DFT results

crystal, symmetry, case, theory, remark, result
gaseous SiH2(vinyl), -, name: dihydrido(vinyl)silicon, ωB97X-D3(BJ), -, Hirshfeld atomic charge of Si 0.23 e; Hirshfeld partial charge of each terminal H ligand at the Si center -0.07 e; sum of Hirshfeld atomic charges over the vinyl group -0.10 e; Si Hirshfeld spin population 0.76; Hirshfeld spin density on each terminal H of the central Si atom 0.04; Hirshfeld spin population on the ethenyl ligand 0.15
a-In-Zn-O (cation ratio In:Zn = 1:5), -, metal with the most spin at an O vacancy (charge +1), r2SCAN, not checked against measurements; a learned potential made the glass; this method's Ga and In couplings were 30 to 70% too small in two measured radicals; the isotropic part lacks core polarization; such forms are almost never the stable ones; most sites may ionize in a larger cell, isotropic ¹¹⁵In hyperfine coupling (mean over 5 sites where that is In) 2137 MHz; Fermi-contact term of the ¹¹⁵In hyperfine interaction (lowest value among 5 sites where that atom is In) 1004 MHz; ¹¹⁵In isotropic hyperfine parameter a_iso (upper end of the range over 5 sites where that metal is In) 3814 MHz; scatter (1σ) of the isotropic ¹¹⁵In hyperfine coupling (over 5 sites where that is In) 1042 MHz
amorphous In-Ga-Zn oxide (In:Ga:Zn = 1:1:4), -, "O atom (of a hydroxyl; neighbours Zn at 2.07 Å (which has 4 O), In at 2.22 Å (5 O); H at 0.998 Å; 1.0 Å from the defect) at interstitial H (charge +1; as a hydroxyl; nearest metals Zn at 2.5 Å, In at 2.6 Å, Ga at 2.7 Å, In at 2.8 Å and Zn at 2.9 Å), 1 eV broadening, energy scale calibrated to ZnO's measured peak", r²SCAN with a full core hole, such values missed their lab check; a learned potential made the glass, "O K-edge absorption onset at a cross section of 0.25 Mb 532.39 eV; spectral centroid E_c of the oxygen K-edge absorption in the range 528 to 548 eV 539.37 eV; photon energy of the 1st of 4 absorption maxima at the oxygen K edge 535.0 eV; O K-edge photoabsorption peak location (no. 2 of 4) 536.9 eV; E_peak (O K-edge absorption, peak 3 of 4) 539.4 eV; O K-edge XANES peak energy (peak 4 of 4) 545.3 eV"
low-density amorphous InGaZnO₄ (5.24 g/cm³), -, "Zn atom (bonded to 4 O; 3.39 Å from the defect) at an O vacancy (charge 0; the missing O was bonded to 1 In, 1 Ga and 1 Zn; nearest metals In at 1.4 Å, Ga at 1.4 Å, Zn at 2.6 Å, Zn at 3.4 Å and Zn at 3.5 Å)", r2SCAN, "such values missed their lab check; a learned potential made the glass; the sign means little, as η is near 1", ⁶⁷Zn quadrupolar coupling constant C_Q -23.2 MHz; η (EFG) 0.90
Al3Sc, Pm-3m, Sb on Al's site, RPBE, not checked against measurements, "relative formation energy of Sb (most stable site = 0) under extreme Al-rich conditions, at which a native defect forms at no energy cost 0.00 eV; relative formation energy of Sb (most stable site = 0) under extreme Sc-rich conditions, at which a native defect forms at no energy cost 0.00 eV; relative formation energy of Sb (most stable site = 0) at chemical potentials midway between the two limits 0.00 eV"
the gas-phase dissociation Mo(CO)2(CNMe)⁺ → Mo(CO)2⁺ + CNMe, -, CNMe: methyl isocyanide, ωB97M-V//ωB97X-D3(BJ), "not checked against measurements; unsure, as CCSD(T) disagrees; a ground state's spin is unsure", reaction energy for dissociation at 0 K 2.35 eV
gaseous YCl3(NH3), -, -, PBE0-D3(BJ), -, magnitude of the dipole moment 4.99 D; energy of the highest occupied molecular orbital -8.60 eV; calculated E_LUMO − E_HOMO 7.24 eV; zero-point vibrational energy (ZPVE) 108.2 kJ/mol; entropy at 298 K and standard pressure 402 J/(mol K); ω of the strongest IR band (harmonic) 359 cm⁻¹
AlMe3 adsorbed on α-cristobalite SiO2(101) with 4.9 F per nm², -, "coverage 0.61 per nm², intact", RPA@PBEsol//r²SCAN+rVV10, "not checked against measurements; counts from the monomer, though the vapour can be largely dimers", E_ad (negative values indicate attraction to the surface) -0.34 eV
reaction RuH2(PF3)4(g) + SiH3CH3(g) → RuSi(s) + 4 PF3(g) + 2 H2(g) + CH4(g), -, -, rev-vdW-DF2, "this method missed its lab check, putting depositions too far uphill", "reaction energy (electronic) 0.49 eV; ΔG_rxn (200 °C, each gas at 1 bar) -3.10 eV; ΔG_rxn (300 °C, each gas at 1 bar) -3.79 eV; ΔG_rxn (400 °C, each gas at 1 bar) -4.47 eV"
amorphous Si3N4 with 4.3 NH2 and 4.3 NH per nm², -, "1,2-ethanedithiol adsorbed, 1.16 nm² cell", transition-state theory on rev-vdW-DF2//r²SCAN+rVV10, not checked against measurements; one patch of a glass that a learned potential made; the slab has a lower form, Arrhenius activation energy of molecular desorption at 250 °C 0.63 eV; log10(k_des/s⁻¹) for molecular desorption at 150 °C 9.0; log10(k_des/s⁻¹) for molecular desorption at 250 °C 10.4; log10(k_des/s⁻¹) for molecular desorption at 350 °C 11.4; log10(k_des/s⁻¹) for molecular desorption at 450 °C 12.1
anatase (titanium dioxide), -, "Sb_Ti defect, in its lowest form at each charge", HSE06, not checked against measurements, "trace of the relaxation volume tensor for q = +1, E_F at the VBM 5.6 Å³; V_rel (q = +1, E_F = CBM) 5.4 Å³; sensitivity of the defect formation energy to biaxial tensile strain in the (001) plane, charge state +1, electron chemical potential at the VBM -27 meV/%; strain sensitivity of the charged-state formation energy at the VBM, q = +1, uniaxial tensile stress along [100], signed per unit tensile strain -11 meV/%"
a-In–Ga–Zn–O with cation ratio In:Ga:Zn = 1:3:2, -, O vacancy holding one H (charge +1), r2SCAN, "not checked against measurements; a learned potential made the glass; without the cell's charged background, about 0.2 eV higher per unit of positive charge; with the core hole its sign may differ", "initial-state O 1s core-electron binding energy shift (ΔCEBE) from the same atoms in the defect-free host, averaged over O within 4 Å of the defect, mean of 17 sites sampled 0.14 eV; O 1s core-level shift ΔE_B in the initial-state approximation, averaged over all O within 4 Å of the defect and referenced to those atoms without the defect (lowest value among 17 sites) -0.08 eV; initial-state O 1s core-electron binding energy shift (ΔCEBE) from the same atoms in the defect-free host, averaged over O within 4 Å of the defect, maximum of 17 sites sampled 0.30 eV"